Calculated properties

Calculations on a Zn atom (bonded to 4 O at 1.87 to 2.07 Å) in amorphous oxide of In and Zn in the atomic ratio 1:3 (pristine, quenched model 4) with HSE06 on r2SCAN geometries (remark: such values missed their lab check; a learned potential made the glass) yield a ⁶⁷Zn NMR quadrupolar coupling parameter C_Q of -23.0 MHz. Calculations on a Zn atom (with a share of the trapped electrons; neighbours O at 1.92 and 1.94 Å; nearest metal Ga at 2.55 Å; 1.4 Å from the defect) at an O vacancy (charge 0; the missing O was bonded to 1 Ga and 2 Zn; nearest metals Zn at 1.4 Å, Zn at 1.6 Å, Ga at 1.6 Å, Zn at 3.5 Å and Ga at 3.6 Å) in amorphous InGaZnO4 of low density (5.24 g/cm³) with HSE06 on r2SCAN geometries (remark: such values missed their lab check; a learned potential made the glass) yield a ⁶⁷Zn NMR quadrupolar coupling parameter C_Q of 44.9 MHz and a quadrupole asymmetry parameter η of 0.21.